Computed values

Task: estimate the HISS result for a selenium dopant on an oxygen site in bixbyite In2O3 (net spin 0 μB at charge +4 and 1 μB at charge +3) (remark: it has rearranged away from the named sites; one charge is never the lowest (negative U); the host also self-traps holes; from an extrapolated curve; such barriers missed their lab check, and real ones can be far lower).
Answer: Marcus activation energy for hole capture by the defect in charge state +3 0.02 eV

Q: What does r²SCAN+rVV10 give for a rearranged form of bare monoclinic ZrO2(001), after replacing 0.9 O per nm² by 2 Cl each (1.07 nm² cell)?
A: The vacuum-referenced VBM of the slab's upper half is -8.27 eV and the LUMO energy of the top half of the slab with respect to the vacuum level is -3.79 eV.

Task: estimate the HISS result for a gallium vacancy near the interface of Al2O3 with the As-terminated (001) surface of In0.5Ga0.5As (2.4 Å into the In0.5Ga0.5As from interface 1, the upper As-terminated (001) face of In0.5Ga0.5As against Al2O3, at a site bonded to 4 As) (remark: one site in one model; a metastable level in HSE06; the defect moves or rebonds away from this site; includes a wider rearrangement of the stack; not converged with the cell's size; a lower state of another sort isn't counted; the same calculation in HSE06 missed its lab check).
Answer: Fermi level position above the In0.5Ga0.5As VBM where the stable charge state changes between +1 and 0 0.80 eV

Q: What does r2SCAN give for an O atom (bonded to 3 In and 1 Ga; 3.15 Å from the defect) at an O vacancy (charge +2; the missing O was bonded to 2 In and 1 Ga; nearest metals In at 2.5 Å, Ga at 2.6 Å, In at 2.6 Å, In at 3.2 Å and In at 3.5 Å) in amorphous mixed oxide of indium, gallium and zinc in the atomic proportions 4:1:1 (remark: not checked against measurements; a learned potential made the glass; without the cell's charged background, about 0.2 eV higher per unit of positive charge; with the core hole its sign may differ)?
A: The initial-state O 1s core-level binding energy shift relative to the O average in the defect-free film is 0.54 eV and the O 1s binding energy shift in the initial-state approximation, relative to the same atom without the defect is 0.29 eV.

Q: What does CCSD(T)//ωB97X-D3(BJ) give for the gas-phase ligand exchange ZnCl2 + SiH(CH3)3 → ZnHCl + SiCl(CH3)3 (remark: not checked against measurements)?
A: The heat of reaction ΔH at 298 K is 3.9 kJ mol⁻¹.

Q: What does HSE06 on r²SCAN geometries give for an H atom (neighbours Ga at 1.58 Å (which has 2 O), Ga at 1.90 Å (4 O); nearest O at 2.23 and 2.49 Å) at an O vacancy with one H 2.3 Å away (charge -1; as H on metal; the missing O was bonded to 3 Ga; the metals nearest to the vacant site are Ga at 1.0 Å, Ga at 1.7 Å, Ga at 3.0 Å, Ga at 3.5 Å and Ga at 3.6 Å) in a-Ga2O3 (remark: such values missed their lab check, which had only other elements; a learned potential made the glass; metals trap two of the electrons; includes a lasting rearrangement of the glass)?
A: The ²H quadrupolar coupling constant (C_Q) is 0.093 MHz and the asymmetry ηQ of the quadrupole coupling tensor is 0.13.

Task: estimate the HSE06 result for a copper interstitial complexed with a gallium dopant on a silicon site in α-quartz O2Si (#154) (charge -1, spin 1/2, about C1 symmetry, nucleus: Ga with 4 O at 1.77 to 1.85 Å, part of the defect, 2.82 Å from the atom with the most spin) (remark: this charge is never the stable one).
Answer: e²qQ/h for ⁶⁹Ga 26.3 MHz, asymmetry of the EFG tensor 0.82 and Voronoi spin population of the atom 0.002 electrons

Task: estimate the r²SCAN+rVV10 result for the band of the Ge-S stretch of S bonded to Ge and Hf (mixed with the Hf-S stretch of S bonded to Ge and Hf; one mode per cell) at the reacting site after the step S-H* + HfCl4 → S-HfCl3* + HCl on Ge(100)-(2×1) surface made up of H–Ge–Ge–SH dimers with all SH groups on one side of the row (1.3 nm² cell) (remark: not checked against measurements; the product may have lower forms).
Answer: IIR per cell (E ⊥ surface) 17 km/mol

Q: What does PBEsol ΔSCF on r²SCAN+rVV10 geometries give for a surface Ta atom (bonded to H and 3 N, and to C of the adsorbate; level with the adsorbate-free surface's top heavy atom; one of 2 alike) beside reacted EtSH (split into C2H5 (on Ta), S (on Ta) and H (on Ta)) on bare θ-TaN(0001), ending in Ta (coverage 1.12 per nm²) (remark: its lab check passed, but had no case like this; the surface is metastable, as it has a lower form; its calibration, in a metal, may not carry over; other products may be lower)?
A: The EB(Ta 4f7/2) (EF = 0, calibrated to one experimental line) is 22.54 eV.

Task: estimate the harmonic transition-state theory on RPBE//rev-vdW-DF2 result for the reaction CO* → C* + O* on Al/Co-terminated CoAl(110) precovered with 6.6 AlCl per nm² (0.91 nm² cell).
Answer: log10(kf/s⁻¹) at 200 °C -14.6, log10(kf/s⁻¹) at 300 °C -10.0, log10(kf/s⁻¹) at 400 °C -6.7 and log10 of the reverse rate constant in s⁻¹ at 300 °C, per site at unit coverages 0.0

Q: What does PBEsol give for the FePd (001) surface (#123) (L10 structure, 18.6 Å slab, relaxed in the 1×1 cell, cut between atomic planes 1.86 Å apart, with Fe outermost on one side and Pd on the other, on the side cut with Fe outermost, for the Pd atom 1.82 Å below the outermost atom)?
A: The z − z_bulk (z along the outward surface normal) is 0.01 angstrom, the in-plane shift Δr∥ from the bulk lattice site is 0.00 angstrom, the q_Bader is -0.48 e, the minimum Pd-Fe distance is 2.621 angstrom and the magnetic moment on the atom is 0.39 μB.

Q: What does r²SCAN with half a core hole give for an O atom (neighbours Zn at 1.95 Å (which has 4 O), Ga at 2.02 Å (4 O), Zn at 2.05 Å (4 O), Zn at 2.12 Å (4 O); 3.97 Å from the defect) at an O vacancy (charge +2; the missing O was bonded to 3 Ga; nearest metals Ga at 2.5 Å, Ga at 3.3 Å, Zn at 3.3 Å, Zn at 3.4 Å and Ga at 3.5 Å) in amorphous Ga-Zn mixed oxide with a molar Ga-to-Zn ratio of 2:1 (remark: such values missed their lab check; a learned potential made the glass; includes a lasting rearrangement of the glass)?
A: The O K-edge onset energy relative to that of the same atom in the defect-free cell is -0.22 eV and the O K-edge XANES centroid shift (same atom, with defect minus without) is -0.46 eV.

Task: estimate the RPBE//rev-vdW-DF2 result for adsorbed SiH3Cl → adsorbed SiH2Cl + adsorbed H on Ni/Si-terminated NiSi(111) bearing 1.9 acac ligands per nm² (1.54 nm² cell, acac: acetylacetonate) (remark: getting through the layer probably has a higher barrier; the clean surface's cell may differ in width; the clean surface's value is doubtful; it binds differently on the clean surface).
Answer: ΔETS relative to the clean surface (gas-phase reference for both) 0.05 eV

Task: estimate the r2SCAN result for an ordered alloy with Al substituting for 1 of 16 Ru atoms in Ru (#194) (neutral Ru15Al cell of symmetry P-6m2, in tension along [0001], other stresses relaxed) (remark: run without spin, though a magnetic state lies lower at the highest stress).
Answer: E_strain at tensile strain ε = 15% 299.2 meV per atom and E_strain at tensile strain ε = 17.5% 363.2 meV per atom

Task: estimate the G0W0@ωB97X-D3(BJ)//ωB97X-D3(BJ) result for gaseous AlH2(tBu) (name: (tert-butyl)dihydridoaluminium) (remark: not checked against measurements).
Answer: vertical ionization energy from occupied level 2 (counted from the HOMO, degenerate levels as one) 11.1 eV, vertical ionization energy from occupied level 3 (counted from the HOMO, degenerate levels as one) 11.8 eV, vertical ionization energy from occupied level 4 (counted from the HOMO, degenerate levels as one) 13.2 eV, vertical ionization energy from occupied level 5 (counted from the HOMO, degenerate levels as one) 13.6 eV, vertical ionization energy from occupied level 6 (counted from the HOMO, degenerate levels as one) 13.8 eV and vertical ionization energy from occupied level 7 (counted from the HOMO, degenerate levels as one) 15.1 eV

Q: What does RPBE//rev-vdW-DF2 give for CH2OH adsorbed on Al/Cu-terminated η2-CuAl(001) (axes b < c < a) (remark: the same calculation in rev-vdW-DF2 missed its lab check)?
A: The formation energy referenced to gas-phase CH4, H2O and H2 is 1.03 eV.